| Crystal | Space group | Case | experimental value | Method | Result |
|---|---|---|---|---|---|
| Y2CBr2 | P3m1 | - | - | r2SCAN+rVV10 | crystallographic density D_x 4.92 g cm⁻³; ΔE vs. competing phases 29 meV/atom; cohesive energy of the solid 5.40 eV per atom |
| CaGa2As2 (calcium gallium arsenide) | R-3m, No. 166 | - | CaGa2As2 (trigonal): density 4.793 g/cm³ (200 K, calculated from X-ray cell) | PBE | crystallographic density D_x 4.62 g cm⁻³; ΔE vs. competing phases -23 meV/atom; cohesive energy of the solid 3.26 eV per atom; DOS at E_F 0.015 per eV per atom |
| YNiAl4Ge2 (yttrium nickel aluminum germanide) | R-3m, No. 166 | - | - | PBE | crystallographic density D_x 4.43 g cm⁻³; ΔE vs. competing phases -33 meV/atom; cohesive energy of the solid 4.26 eV per atom; DOS at E_F 0.18 per eV per atom |
| Rb2Ni5Se5 | I4/m | - | - | PBEsol | crystallographic density D_x 5.68 g cm⁻³; DOS at E_F 1.20 per eV per atom |
| MgSn2P2 (magnesium tin phosphide) | R-3m, No. 166 | - | - | rev-vdW-DF2 | crystallographic density D_x 4.77 g cm⁻³; DOS at E_F 0.266 per eV per atom |
| LuHfTaO6 (lutetium hafnium tantalum oxide) | Pc, No. 7 | - | - | PBE | crystallographic density D_x 9.66 g cm⁻³; ΔE vs. competing phases 35 meV/atom; cohesive energy of the solid 7.42 eV per atom |
| La-Ni-Ga compound LaNi2Ga2 | I4/mmm, No. 139 | - | - | r2SCAN | crystallographic density D_x 7.45 g cm⁻³; ΔE vs. competing phases 27 meV/atom; cohesive energy of the solid 4.33 eV per atom; DOS at E_F 0.88 per eV per atom |
| Cu2O3 (copper oxide) | R-3c, No. 167 | - | - | r2SCAN | crystallographic density D_x 6.20 g cm⁻³; ΔE vs. competing phases 66 meV/atom |
| Ag4SiO4 | P4_2/n, No. 86 | - | - | PBE | crystallographic density D_x 6.36 g cm⁻³; ΔE vs. competing phases 24 meV/atom; cohesive energy of the solid 3.98 eV per atom |
| Ca5Ti2N6 | Cm | - | - | r2SCAN | crystallographic density D_x 3.10 g cm⁻³; cohesive energy of the solid 5.14 eV per atom |
| InLiSi2N4 | Pc, No. 7 | - | - | r2SCAN | crystallographic density D_x 4.48 g cm⁻³; ΔE vs. competing phases -4 meV/atom; cohesive energy of the solid 5.08 eV per atom |
| Ti-Be compound TiBe | Cmcm, No. 63 | - | - | r2SCAN | crystallographic density D_x 3.64 g cm⁻³; DOS at E_F 0.68 per eV per atom |
| Li-Pr-Pt-Sn compound LiPrPtSn | Pnnm, No. 58 | - | - | r2SCAN | crystallographic density D_x 8.55 g cm⁻³; ΔE vs. competing phases 93 meV/atom; DOS at E_F 0.31 per eV per atom |
| KAgFe2Te4 (potassium silver iron telluride) | P2, No. 3 | - | - | r2SCAN | crystallographic density D_x 4.64 g cm⁻³; ΔE vs. competing phases 6 meV/atom; cohesive energy of the solid 3.13 eV per atom |
| EuCo2P2 (europium cobalt phosphide) | I4/mmm, No. 139 | - | - | r2SCAN | crystallographic density D_x 7.15 g cm⁻³; cohesive energy of the solid 4.59 eV per atom; DOS at E_F 0.63 per eV per atom |
| NiK5Ge2O8 | P-1, No. 2 | - | - | r2SCAN+U | crystallographic density D_x 2.97 g cm⁻³; ΔE vs. competing phases 75 meV/atom |
| La2CdSe4 | I-42d | - | La2CdSe4 (Th3P4 type, I-43d): density 6.5 g/cm³ | r2SCAN+rVV10 | crystallographic density D_x 6.42 g cm⁻³; ΔE vs. competing phases 74 meV/atom; cohesive energy of the solid 4.76 eV per atom |
| BaMnP (barium manganese phosphide) | P4/nmm, No. 129 | - | - | r2SCAN | crystallographic density D_x 4.42 g cm⁻³; ΔE vs. competing phases 37 meV/atom; cohesive energy of the solid 3.80 eV per atom; DOS at E_F 0.33 per eV per atom |
| PtRh2O4 | C2/m | - | - | r2SCAN | crystallographic density D_x 9.48 g cm⁻³; ΔE vs. competing phases 111 meV/atom; cohesive energy of the solid 4.70 eV per atom; DOS at E_F 0.34 per eV per atom |
| TlCuSe (thallium copper selenide) | Pnma, No. 62 | - | - | r2SCAN | crystallographic density D_x 8.11 g cm⁻³; ΔE vs. competing phases 12 meV/atom; cohesive energy of the solid 3.15 eV per atom |
| LuW5B4 (lutetium tungsten boride) | Pmmm, No. 47 | no spin | - | r2SCAN | crystallographic density D_x 15.68 g cm⁻³; cohesive energy of the solid 7.27 eV per atom; DOS at E_F 0.26 per eV per atom |
| HgSc2O4 | Fd-3m | - | - | PBE | crystallographic density D_x 6.15 g cm⁻³; ΔE vs. competing phases 45 meV/atom; cohesive energy of the solid 5.56 eV per atom |
| Tl2HgPdF6 (thallium mercury palladium fluoride) | C2/m, No. 12 | - | - | r2SCAN | crystallographic density D_x 8.13 g cm⁻³; cohesive energy of the solid 3.09 eV per atom |
| Lu-Pt-Sn compound LuPt2Sn | P6_3/mmc, No. 194 | - | - | r2SCAN | crystallographic density D_x 14.53 g cm⁻³; ΔE vs. competing phases -26 meV/atom; cohesive energy of the solid 5.80 eV per atom; DOS at E_F 0.39 per eV per atom |
| Cs2RbBiF6 (cesium rubidium bismuth fluoride) | R3, No. 146 | - | - | PBEsol | crystallographic density D_x 4.61 g cm⁻³ |
| Ca2Fe3NiAs4 (calcium iron nickel arsenide) | Ibam, No. 72 | - | - | r2SCAN | crystallographic density D_x 5.56 g cm⁻³; ΔE vs. competing phases 11 meV/atom; cohesive energy of the solid 4.04 eV per atom; DOS at E_F 0.21 per eV per atom |
| Co3TiSe4 (cobalt titanium selenide) | P-4, No. 81 | - | - | r2SCAN | crystallographic density D_x 5.16 g cm⁻³; cohesive energy of the solid 4.19 eV per atom |
| Ba2Mn2CuAlP4 | Pccm | - | - | r2SCAN | crystallographic density D_x 4.75 g cm⁻³; ΔE vs. competing phases -8 meV/atom; cohesive energy of the solid 4.12 eV per atom |
| Ba2ScUO6 | Fm-3m | - | - | r2SCAN | crystallographic density D_x 7.05 g cm⁻³; ΔE vs. competing phases -79 meV/atom; cohesive energy of the solid 6.64 eV per atom |
| MgMnSe2 | Pnnm | - | - | r2SCAN | crystallographic density D_x 4.85 g cm⁻³; cohesive energy of the solid 3.67 eV per atom |
| S2O3Cl3 | P-1 | no spin | - | r2SCAN+D4 | crystallographic density D_x 2.07 g cm⁻³ |
| RbCdCl3 | Pnma | - | - | r2SCAN+rVV10 | crystallographic density D_x 3.80 g cm⁻³; ΔE vs. competing phases -26 meV/atom; cohesive energy of the solid 3.05 eV per atom |